DFT results

r2SCAN meta-GGA gives B2 AuYb a net spin moment of 0.00 Bohr magnetons per atom. DFT (PBE) predicts that Al$_{4}$YB in P6/mmm has a ΔH$_{f}$ of -0.15 eV per atom.